DFT results

When BiLuO3 (space group R3c, rhombohedral) (absolute temperature 300 K) is calculated with r²SCAN, the intragrain lattice thermal conductivity along a for a grain size of 100 nm is 2.5 W/(m·K), the phonon thermal conductivity in the b direction inside one 100 nm grain is 2.5 W/(m·K) and the phonon thermal conductivity in the c direction inside one 100 nm grain is 2.3 W/(m·K). We ran r²SCAN on BiCa2Na3O6 (space group Fddd, orthorhombic) (absolute temperature 300 K) and found that its intragrain lattice thermal conductivity along a for a grain size of 100 nm is 2.7 W/(m·K), its phonon thermal conductivity in the b direction inside one 100 nm grain is 2.5 W/(m·K) and its phonon thermal conductivity in the c direction inside one 100 nm grain is 2.3 W/(m·K). We ran r2SCAN+U on Pt2NiO6 (space group P-31m, trigonal) (absolute temperature 300 K) (remark: metallic, and in good metals electrons carry most of the heat; the lattice part leaves out scattering by electrons, so may be too high) and found that its intragrain lattice thermal conductivity along a for a grain size of 100 nm is 16 W/(m·K), its phonon thermal conductivity in the b direction inside one 100 nm grain is 16 W/(m·K) and its phonon thermal conductivity in the c direction inside one 100 nm grain is 6.4 W/(m·K). We ran r²SCAN on CaSeO3 (space group P21/c) (at 300 K) and found that its intragrain lattice thermal conductivity along a for a grain size of 100 nm is 1.7 W/(m·K), its phonon thermal conductivity in the b direction inside one 100 nm grain is 2.8 W/(m·K) and its phonon thermal conductivity in the c direction inside one 100 nm grain is 2.4 W/(m·K). We ran r2SCAN+rVV10 on Ba2AuTe2F2 (space group P-4m2) (at 300 K) (remark: metallic, and in good metals electrons carry most of the heat; the lattice part leaves out scattering by electrons, so may be too high) and found that its intragrain lattice thermal conductivity along a for a grain size of 100 nm is 1.1 W/(m·K), its phonon thermal conductivity in the b direction inside one 100 nm grain is 1.1 W/(m·K) and its phonon thermal conductivity in the c direction inside one 100 nm grain is 0.65 W/(m·K). We ran r2SCAN+rVV10 on Zn2AuGaTe4 (space group I-42m) (at 300 K) and found that its intragrain lattice thermal conductivity along a for a grain size of 100 nm is 1.1 W/(m·K), its phonon thermal conductivity in the b direction inside one 100 nm grain is 1.1 W/(m·K) and its phonon thermal conductivity in the c direction inside one 100 nm grain is 0.84 W/(m·K). When manganese dioxide (space group P42/m, tetragonal) (absolute temperature 600 K) is calculated with r2SCAN+U, the intragrain lattice thermal conductivity along a for a grain size of 100 nm is 4.5 W/(m·K), the phonon thermal conductivity in the b direction inside one 100 nm grain is 4.5 W/(m·K) and the phonon thermal conductivity in the c direction inside one 100 nm grain is 26 W/(m·K). We ran r²SCAN on BiNa3O4 (space group P2/c, monoclinic) (absolute temperature 300 K) and found that its intragrain lattice thermal conductivity along a for a grain size of 100 nm is 2.2 W/(m·K), its phonon thermal conductivity in the b direction inside one 100 nm grain is 1.7 W/(m·K) and its phonon thermal conductivity in the c direction inside one 100 nm grain is 2.5 W/(m·K). When HoCsS2 (space group R-3m, rhombohedral) (absolute temperature 300 K) is calculated with r2SCAN+rVV10, the intragrain lattice thermal conductivity along a for a grain size of 100 nm is 3.4 W/(m·K), the phonon thermal conductivity in the b direction inside one 100 nm grain is 3.4 W/(m·K) and the phonon thermal conductivity in the c direction inside one 100 nm grain is 1.8 W/(m·K). When CrSrF4 (space group I4/mcm, tetragonal) (absolute temperature 300 K) is calculated with r2SCAN+U, the intragrain lattice thermal conductivity along a for a grain size of 100 nm is 2.7 W/(m·K), the phonon thermal conductivity in the b direction inside one 100 nm grain is 2.7 W/(m·K) and the phonon thermal conductivity in the c direction inside one 100 nm grain is 2.9 W/(m·K). We ran r2SCAN+rVV10 on BiLaSe3 (space group P21/m, monoclinic) (absolute temperature 600 K) and found that its intragrain lattice thermal conductivity along a for a grain size of 100 nm is 0.47 W/(m·K), its phonon thermal conductivity in the b direction inside one 100 nm grain is 0.86 W/(m·K) and its phonon thermal conductivity in the c direction inside one 100 nm grain is 0.65 W/(m·K). When gamma0-lithium zinc silicate (absolute temperature 300 K) is calculated with r²SCAN, the intragrain lattice thermal conductivity along a for a grain size of 100 nm is 5.5 W/(m·K), the phonon thermal conductivity in the b direction inside one 100 nm grain is 4.7 W/(m·K) and the phonon thermal conductivity in the c direction inside one 100 nm grain is 5.3 W/(m·K).